Simulation summary

* copper (Fm3̄m), solute Mn on the (111) surface, Mn dopant occupying a surface Cu lattice site in the middle of the terrace, one dopant per 7.6 Å step length, non-reconstructed (332) vicinal slab, 11.7 Å terraces, close-packed B-step with a triangular microfacet: RPBE on rescaled PBEsol geometries magnetic moment of Mn 4.0 μB